DFT results

DD-r2SCAN predicts that Co in an interstitial position (Co_i) in m-hafnium oxide (total magnetic moment 2 μB for q = +1 and 1 μB for q = 0, metastable configuration at q = +1) (remark: the host also self-traps holes; such values missed their lab check) has a vertical luminescence energy for valence-band hole capture, initial defect charge 0 of 3.76 eV and a vertical photoionisation energy for hole release from charge state +1 of 6.53 eV.